First-principles data

Q: What does r2SCAN give for Zr3Ni4Sn3 (P3m1)?
A: The magnetization M is 0.00 μB/atom.